Simulation summary

Calculations on the reaction MoO2Br2* → MoOBr2* + O* on Si-terminated Mo3Si(110) precovered with 7.4 Cl per nm² (1.35 nm² cell) with r2SCAN+rVV10//rev-vdW-DF2 (remark: the same calculation in rev-vdW-DF2 missed its lab check on clean surfaces' barriers; the saddle has no imaginary mode on a rigid slab; the layer rearranges into a higher form than its reference, and a lower one may exist; it binds differently on the clean surface) yield a transition-state energy relative to that on the clean surface, both referenced to the gas phase of 1.84 eV.

Calculations on the reaction SiH3CH3* → SiH2CH3* + H* on Si-terminated IrSi(011) (axes b < a < c) precovered with 2.5 CH2CHCH2 per nm² (1.57 nm² cell) with RPBE//rev-vdW-DF2 (remark: the clean surface's value is doubtful) yield a transition-state energy relative to that on the clean surface, both referenced to the gas phase of 0.80 eV.

With r2SCAN+rVV10//rev-vdW-DF2, we obtain for the reaction NH3* → NH2* + H* on Rh(211) precovered with 1.7 (EtCp) per nm² (1.78 nm² cell) (remark: the same calculation in rev-vdW-DF2 missed its lab check on clean surfaces' barriers; the slab's lower magnetic state isn't used; the clean surface's cell may differ in width) a transition-state energy relative to that on the clean surface, both referenced to the gas phase of 0.30 eV.

With r2SCAN+rVV10//rev-vdW-DF2, we obtain for Ir(CH2CHCH2)(CO)3(a) → Ir(CH2CHCH)(CO)3(a) + H(a) on the Ir(211) surface with a preadsorbed hydrogen density of 5.5 atoms/nm² (1.82 nm² of surface per periodic cell) (remark: the same calculation in rev-vdW-DF2 missed its lab check on clean surfaces' barriers; it binds differently on the clean surface) a transition-state energy relative to that on the clean surface, both referenced to the gas phase of 0.70 eV.

Calculations on the reaction Al(N(CH3)2)3* → Al(N(CH3)2)2* + N(CH3)2* on Al/Ni-terminated NiAl(110) precovered with 3.0 (Cp) per nm² (1.64 nm² of surface per periodic cell) with optB88-vdW//rev-vdW-DF2 (remark: the same calculation in rev-vdW-DF2 missed its lab check on clean surfaces' barriers; the layer rearranges into a higher form than its reference, and a lower one may exist; it binds differently on the clean surface) yield a transition-state energy relative to that on the clean surface, both referenced to the gas phase of 1.59 eV.

With optB88-vdW//rev-vdW-DF2, we obtain for the reaction Ni(iPr-dad)2* → Ni(CH3CH(CH3)NCHCHNC(CH3)CH3)(iPr-dad)* + H* on Ni/Si-terminated NiSi(111) precovered with 3.9 Cl per nm² (1.54 nm² cell, iPr-dad: 1,4-diisopropyl-1,4-diazabutadiene) (remark: the same calculation in rev-vdW-DF2 missed its lab check on clean surfaces' barriers; the layer rearranges into a higher form than its reference, and a lower one may exist; the search may have missed a lower arrangement of the layer; it binds differently on the clean surface) a transition-state energy relative to that on the clean surface, both referenced to the gas phase of 0.41 eV.

With RPBE//rev-vdW-DF2, we obtain for F loss from WF6* to form WF5* and F* on the Si-terminated (112) facet of tetragonal-phase WSi2 already carrying 14.5 Si adatoms per nm² (1.24 nm² of surface per periodic cell) (remark: the search may have missed a lower arrangement of the layer; the saddle is mainly another motion than the bond's breaking; it binds differently on the clean surface; the clean surface's value is doubtful) a transition-state energy relative to that on the clean surface, both referenced to the gas phase of 0.33 eV.

With rev-vdW-DF2, we obtain for H2O* ⟶ OH* + H* on a 7.6 nm⁻² O-precovered, Si-terminated PtSi(011) surface (b < a < c) (1.58 nm² of surface per periodic cell) (remark: this method missed its lab check on clean surfaces' barriers; the layer has a lower arrangement that the search missed; the surface itself rearranges; counts from the reactant's rearranged layer; may include a further rebuilding of the surface) a transition-state energy relative to that on the clean surface, both referenced to the gas phase of -0.09 eV.

With rev-vdW-DF2, we obtain for adsorbed Ru(acac)2(CO)2 → adsorbed Ru(acac)(CO)2 + adsorbed acac on Ru(10-15) pre-covered by Al at 5.9 nm⁻² (1.69 nm² cell, acac: acetylacetonate) (remark: this method missed its lab check on clean surfaces' barriers; the barrier may be too high, as the path starts above the reactants' lowest state; the clean surface was searched harder than the layer; an earlier saddle may be higher; the clean surface's value is doubtful; it binds differently on the clean surface) a transition-state energy relative to that on the clean surface, both referenced to the gas phase of -0.70 eV.

Calculations on the reaction TiCpCl3* → TiCl3* + (Cp)* on Si-terminated C54-TiSi2(111) precovered with 3.3 (Cp) per nm² (1.82 nm² of surface per periodic cell) with r2SCAN+rVV10//rev-vdW-DF2 (remark: the same calculation in rev-vdW-DF2 missed its lab check on clean surfaces' barriers; only an estimate, as no saddle converged; the clean surface's cell may differ in width) yield a transition-state energy relative to that on the clean surface, both referenced to the gas phase of 1.59 eV.

With RPBE//rev-vdW-DF2, we obtain for the reaction SiCl* + H* → HCl* + Si* on Ni-terminated δ-Ni2Si(100) (axes b < a < c) precovered with 15.3 Si per nm² (1.05 nm² of surface per periodic cell) (remark: the barrier may be too high, as the path starts above the reactants' lowest state; it binds differently on the clean surface) a transition-state energy relative to that on the clean surface, both referenced to the gas phase of 0.89 eV.

With RPBE//rev-vdW-DF2, we obtain for the reaction MoCp2Cl2* → Mo(cyclo[CCHCHCHCH])CpCl2* + H* on Mo(110) precovered with 14.3 Zn per nm² (1.75 nm² of surface per periodic cell) (remark: the barrier may be too high, as the path starts above the reactants' lowest state; it binds differently on the clean surface) a transition-state energy relative to that on the clean surface, both referenced to the gas phase of 1.99 eV.

With rev-vdW-DF2, we obtain for the reaction TiCpCl3* → Ti(cyclo[CCHCHCHCH])Cl3* + H* on Al-terminated γ-TiAl(110) precovered with 7.3 Cl per nm² (1.37 nm² of surface per periodic cell) (remark: this method missed its lab check on clean surfaces' barriers; the surface itself rearranges; counts from the reactant's rearranged layer; the top may be too high, as its layer is in a higher form than the reactant's; the search may have missed a lower arrangement of the layer; may include a further rebuilding of the surface; the layer is metastable) a transition-state energy relative to that on the clean surface, both referenced to the gas phase of 0.10 eV.